{"compound": "Hf0.5Zr0.5O2, polar orthorhombic phase (Pca21)", "system": "(001) film, equibiaxial strain +1%, one SQS realization (Hf16Zr16O64), lowest unconstrained path found for polarization switching in 32 f.u.", "method": "HSE06 on r2SCAN+rVV10 geometries", "remark": "not checked against measurements; the path passes a structure below both polar states; the saddle is unconfirmed", "polarization reversal barrier [meV per formula unit]": 11.8}
{"compound": "tantalum disilicide", "space_group": "P6_222", "system": "vacancy-assisted platinum migration, Si-site species + V_Si pair, chemical-potential range cut off by elemental precipitation or spontaneous vacancies, stability against other compounds not imposed", "method": "RPBE on r2SCAN geometries", "remark": "the same calculation in r2SCAN missed its lab check; diffusion in real samples may be far faster", "activation energy of diffusion with equilibrium vacancies, Ta-rich [eV]": 2.00, "activation energy of diffusion with equilibrium vacancies, Si-rich [eV]": 2.67}
{"compound": "a vacancy of Si in free-standing monolayer WSi2N4", "method": "HSE06 hybrid DFT", "remark": "an unsure charge correction; such values missed their lab check", "(2-/-) double acceptor level above the valence band [eV]": 1.03, "(2-/-) double acceptor level below the conduction band [eV]": 1.60, "position of the -1/-2 defect transition level relative to E_vac [eV]": -4.45}
{"compound": "isolated Mn⁰–Os⁰ atom pair", "system": "energies in the center-of-mass system, classical scattering by the repulsive branch of the lowest state identified", "method": "scalar-relativistic LDA", "remark": "not checked against measurements", "transport cross section at 100 eV [Å²]": 3.86, "transport cross section at 300 eV [Å²]": 2.61, "transport cross section at 1000 eV [Å²]": 1.54, "transport cross section at 3000 eV [Å²]": 0.855}
{"compound": "Si36N22C28H54 model of a-SiCN:H at 39 at% H", "system": "reaction Si-CH3 + HF → Si-F + CH4 of one molecule with one Si-CH3 bond, lowest located in a site search for this bond type", "method": "r2SCAN on r2SCAN+rVV10 geometries", "remark": "the same calculation in r2SCAN+rVV10 missed its lab check on reaction energies; the glass is a bond-switching model", "reaction energy ΔE (from the isolated molecule and bare glass, byproduct released as gas, negative if favorable) [eV]": -2.37}
{"compound": "bare (111) face of copper", "system": "reaction Hf(OtBu)4 → Hf(OtBu)3* + OtBu* (Hf(OtBu)4 = tetrakis(tert-butoxo)hafnium) at a full inhibitor layer of 3-hexyne (bound by hexyne → C6H9* + ½ H2; 2.7 per nm²), 1.48 nm² periodic slab, gas held at 10 Pa", "method": "transition-state theory on rev-vdW-DF2//r2SCAN+rVV10", "remark": "not checked against measurements; a higher saddle may lie on the way; an unconfirmed saddle; with estimated vibrations", "log10[k(250 °C)/s⁻¹] for the adsorbed precursor state reacting": -23.1}
{"compound": "amorphous TiO2 with 4.1 OH/nm²", "system": "reaction Ru(acac)3 → Ru(acac)2* + acac* (Ru(acac)3 = tris(acetylacetonato)ruthenium), cell footprint 1.46 nm²", "method": "rev-vdW-DF2//r2SCAN+rVV10", "remark": "r2SCAN+rVV10 missed its lab check on barriers; a lower, reacted state exists; one patch of a glass that a learned potential made", "activation barrier from the adsorbed state [eV]": 1.47}
{"compound": "gaseous tetraethoxygermane (Ge(OEt)4)", "system": "Ge atom (bonded to 4 O), isolated gas-phase molecule", "method": "r2SCAN+rVV10", "Ge–O bond length [angstrom]": 1.76}
{"compound": "a 3-atom Ta cluster on bare tetragonal W2N(001), of the β-Mo2N type", "system": "lowest form found, unreacted with the surface", "method": "RPBE", "remark": "the same calculation in r2SCAN+rVV10 missed its lab check; rests on an intact structure that is metastable against reacting with the surface; the surface is metastable, as it has a lower form", "binding energy per atom relative to isolated adatoms (positive = bound) [eV]": 0.46, "binding energy of one atom to the rest of the adsorbed cluster, relative to an isolated adatom (positive if bound) [eV]": 1.00, "formation energy per metal atom (reference: bulk metal) [eV]": 1.23, "Eb = (E_slab + n E_atom − E_cluster/slab)/n [eV]": 6.24}
{"compound": "low-density amorphous structure of InGaZnO4 at 5.24 grams per cubic centimetre", "system": "H that isn't a hydroxyl's at interstitial H (charge 0; with a neutral H atom or a hole on O)", "method": "r2SCAN meta-GGA", "remark": "a learned potential made the glass; such forms are almost never the stable ones; some sites ionize in HSE06", "average isotropic ¹H hyperfine coupling constant over 7 sites [MHz]": 953, "lowest ¹H Fermi contact hyperfine coupling among 7 sites [MHz]": 713, "¹H Fermi contact hyperfine coupling (highest of 7 sites) [MHz]": 1225, "spread (1 s.d.) of the isotropic hyperfine constant a_iso of ¹H among 7 sites [MHz]": 198}
{"compound": "the gas-phase dissociation WFCl4⁻ → WCl4⁻ + F", "method": "ωB97M-V//ωB97X-D3(BJ)", "remark": "not checked against measurements", "energy of dissociation at 0 K [eV]": 5.32}
{"compound": "AlZr3", "space_group": "Pm-3m", "system": "chlorine in an interstitial position (Cl(i))", "method": "RPBE", "remark": "not checked against measurements", "ΔEf relative to the most stable Cl site (Zr-rich limit set by E_f = 0 for a native defect) [eV]": 0.85, "ΔEf relative to the most stable Cl site (Al-rich limit set by E_f = 0 for a native defect) [eV]": 0.67, "relative formation energy of Cl (most stable site = 0) at chemical potentials midway between the two limits [eV]": 0.48}
{"compound": "gaseous Hf(OMe)4(NHMe2)", "system": "name: (dimethylamine)tetramethoxohafnium", "method": "binary-encounter-Bethe (BEB) theory on Hartree-Fock orbitals with an ωB97M-V threshold", "remark": "not checked against measurements; Hartree-Fock's electronic state may differ from DFT's", "maximum of the total ionization cross section σ_ion(E) for electron collisions [Å²]": 29.8, "peak position of the electron-impact ionization cross section [eV]": 82}
{"compound": "TiSi2(111) surface reaction TiF4* → TiF3* + F* (C54 structure, Si-terminated slab, 17.6 at./nm² of preadsorbed Ti)", "system": "1.36 nm² of surface per periodic cell", "method": "r2SCAN+rVV10//rev-vdW-DF2", "remark": "the same calculation in rev-vdW-DF2 missed its lab check on clean surfaces' barriers; the program warned about an electronic state; the saddle has no imaginary mode on a rigid slab", "forward activation barrier from the adsorbed reactant [eV]": 0.17}
{"compound": "gaseous SiHBrI", "system": "name: bromoiodosilyl radical", "method": "CCSD(T)//ωB97X-D3(BJ)", "remark": "not checked against measurements", "IE_v [eV]": 8.33, "vertical electron affinity (VEA) [eV]": 1.80, "adiabatic EA [eV]": 2.69, "vertical detachment energy of the anion [eV]": 3.30}
{"compound": "β-Si3N4(0001) with 6.0 OH and 6.0 NH per nm²", "system": "bis(ethylcyclopentadienyl)ruthenium adsorbed on a full inhibitor layer of bis(dimethylamino)dimethylsilane (bound by SiMe2(NMe2)2 + H* → SiC4H12N* + C2H7N; 2.0 per nm²), less one molecule per cell,, 1.50 nm² cell", "method": "ωB97M-V//r2SCAN+rVV10", "remark": "not checked against measurements; the slab has a lower form", "non-dissociative adsorption energy (negative if bound) [eV]": -1.26}